Simulation summary

- Cs2PbH4 (I4/mmm): DFT (r2SCAN) lowest zone-center optical phonon frequency (negative if imaginary) -1139 cm⁻¹
- Sr6Ca2N4Se (R3m), biaxial ε_∥ = +0.8%, (0001) plane: DFT (r2SCAN) calculated smallest direct gap 0.539 eV
- Y2Co2Cu (Immm): PET-OMat-S (machine-learned potential) (remark: without LO-TO splitting) highest Γ-point phonon frequency 209 cm⁻¹
- MgPd5Se (P4/mmm), keeping the MgPd5Te lattice: LAK calculated E_g 0.00 eV
- LiAgAl2S4 (I-4): HSEsol average electron effective mass 0.33 m_e
- Al3As2Sb (I-4m2), at p = 2 GPa: hybrid DFT (HSE06) calculated smallest direct gap 1.960 eV
- KAuO2 (potassium aurate(III)) (Cmcm), (001)-plane biaxial strain: +1.5%, cell clamped out of plane: r2SCAN+D4 calculated smallest direct gap 2.264 eV
- RbHgBiCl6 (P312): MACE-MPA-0 (machine-learned potential) Voigt–Reuss–Hill shear modulus 3.83 GPa, Hill-averaged Young's modulus 10.24 GPa, C11 25.55 GPa, C12 14.53 GPa, C13 6.88 GPa, C33 8.31 GPa
- Zn3S2Se (P31m): rev-vdW-DF2 calculated E_g 1.68 eV
- BeZn3Te4 (I-42m), biaxial ε_∥ = +2%, (001) plane: OFR2 calculated E_g 1.90 eV
- MgZn5Te6 (P3m1): DFT (PBEsol) average electron effective mass 0.10 m_e
- Ni4Au (R-3m), at p = 6 GPa: DFT (r2SCAN) cell volume per atom 11.9 Å³/atom
- Mg3Ca (I4/mmm), keeping the Mg3Y lattice: hybrid DFT (HSE06) N(E) within ~0.2 eV of E_F 0.488 states/eV per atom
- ZnPb3O4 (Pmm2): DFT-LDA (remark: doubtful) direction-averaged hole mass m_h (harmonic mean) 1.435 m_e
- ScIn2GaN4 (C2/m): MS0 calculated smallest direct gap 1.547 eV
- Hf2LiGa (Fm-3m): DFT (PBEsol) formation energy -0.14 eV atom⁻¹
- Cu2CdTiS4 (I-42m), [100] axis strained by -1.5%, remaining dimensions unchanged: hybrid DFT (HSE06) calculated smallest direct gap 1.833 eV
- BaTiWO6 (P312): DFT (r2SCAN) formation energy -2.99 eV atom⁻¹
- B19 VPt, ε_[001] = +3%, uniaxial: DFT (PBEsol) lowest zone-center optical phonon frequency (negative if imaginary) 92.95 cm⁻¹
- NaLiTiTeO6 (R3): MACE-MPA-0 (machine-learned potential) cell volume per atom 12.7 Å³/atom
- α-GeTe (R3m): DFT (PBEsol) (remark: doubtful: the k-mesh, or the interpolation on it, may be too coarse) directionally averaged linear coefficient of thermal expansion (CTE) at 300 K 14.16 ×10⁻⁶ K⁻¹; vs lab value: linear thermal expansion coefficient = 23 10⁻⁶/K (298 K)
- chalcopyrite cadmium tin diphosphide, [110]–[001] shear strain: +4.5%: TASK calculated smallest direct gap 1.243 eV; vs lab value: unstrained CdSnP2 (I-42d): band gap = 1.16 eV (300 K, reflectance spectra)
- VSb4 (C2/c): DFT (r2SCAN) (remark: doubtful: it relaxed to a cell whose proportions differ from the given one's by over 8%) cell volume per atom 28.9 Å³/atom
- SrSeO4 (strontium selenate) (I4_1/a), (001)-plane biaxial strain: -2.25%, cell clamped out of plane: DFT (r2SCAN) energy difference ΔE with respect to the unstrained lattice 9.212 meV atom⁻¹, mean in-plane stress σ_∥ (positive = tensile) -4.995 GPa